We ran r²SCAN on TbCu4Al8 (space group I4/mmm) and found that its heat of formation is -0.35 eV per atom. When triclinic Rb<sub>2</sub>TiTe<sub>2</sub>Se (space group P-1) is calculated with r2SCAN+rVV10, the shear elastic modulus is 6 GPa and the Young's modulus is 17 GPa. When monoclinic Hg<sub>2</sub>Ge<sub>2</sub>AsP<sub>3</sub> (space group C2) is calculated with r²SCAN, the compression modulus is 71 GPa. We ran r²SCAN on trigonal Ti<sub>4</sub>VGe<sub>3</sub> (space group P-31m) and found that its heat of formation is -0.71 eV per atom. We ran the study of a defect (r2SCAN+rVV10, against HSE06's band edges) on a cadmium-on-aluminum substitution (Cd<sub>Al</sub>) in cubic ordered In<sub>0.875</sub>Al<sub>0.125</sub>As (space group F-43m) and found that its ΔH<sub>f</sub> of the defect at E<sub>F</sub> = E<sub>VBM</sub> + E<sub>g</sub>/2 in its most favorable growth limit is 0.21 eV and its E<sub>form</sub> (lowest-energy defect site, midgap E<sub>F</sub>, growth conditions favouring the defect) is 0.21 eV. When tetragonal K<sub>2</sub>PdF<sub>5</sub> (space group P4/mmm) is calculated with r2SCAN+rVV10, the magnetization M is 0.00 μB per atom. We ran HSE on monoclinic Li<sub>16</sub>MnFe<sub>8</sub>B<sub>7</sub>O<sub>32</sub> (space group C2) and found that its calculated band gap is 2.54 eV. We ran the study of a defect (r2SCAN, against HSE06's band edges) on a manganese-on-silicon substitution (Mn<sub>Si</sub>) in orthorhombic Zn<sub>2</sub>SiO<sub>4</sub> (space group Pbca) and found that its ΔH<sub>f</sub> of the defect at E<sub>F</sub> = E<sub>VBM</sub> + E<sub>g</sub>/2 in its most favorable growth limit is 1.81 eV. When the (100) surface of cubic MgZnSn (space group F-43m) is calculated with r²SCAN, the surface energy is 0.84 J/m2. We ran r²SCAN on an interstitial beryllium atom (Be<sub>i</sub>) in cubic Y<sub>4</sub>Si<sub>3</sub> (space group I-43d) and found that its E<sub>b</sub> of one added Be atom is -1.51 eV, its volume occupied by a single inserted Be atom is 3.4 Å³ and its net cell magnetic moment change ΔM for one added Be atom is 0.00 μB. We ran the study of a defect (r2SCAN, against HSE06's band edges) on an interstitial chlorine atom (Cl<sub>i</sub>) in G-La<sub>2</sub>Si<sub>2</sub>O<sub>7</sub> (space group P2<sub>1</sub>/c) and found that its ΔH<sub>f</sub> of the defect at E<sub>F</sub> = E<sub>VBM</sub> + E<sub>g</sub>/2 in its most favorable growth limit is 1.07 eV and its mid-gap formation enthalpy ΔH<sub>f</sub> of the Cl interstitial (Δμ_Cl = 0 relative to the element) is -0.13 eV. When monoclinic Cu<sub>2</sub>HgSiTe<sub>2</sub>Se<sub>2</sub> (space group C2) is calculated with r2SCAN+rVV10, the calculated min. direct gap is 0.23 eV.